With DFT-PBEsol, we obtain for a two-dimensional (2D) nanosheet of ordered Sn0.5Ge0.5STe0.75Se0.25 (remark: doubtful) an average DOS within approximately ±0.4 eV of the Fermi level of 0.251 states/eV per atom.
Calculations on P(C) (site 3 of 3) in Hf3ZrC3N (R3m) (1/12 substitution) with AM05 yield an average DOS within approximately ±0.4 eV of the Fermi level of 0.194 states/eV per atom.
Calculations on ordered Hf0.5Zr0.5SeTe (P2/m) with DFT (LDA) yield an average DOS within approximately ±0.4 eV of the Fermi level of 0.246 states/eV per atom.
With DFT-PBEsol, we obtain for As(Sb) (next to 6 Cr) in Cr3NiSb4 (P-3m1) (6.25% As-doped) an average DOS within approximately ±0.4 eV of the Fermi level of 0.692 states/eV per atom, a spin polarization around the Fermi energy of -0.88 %, a total magnetization of the cell of 32.1 μ_B and a maximum site-projected spin moment of 2.716 μ_B.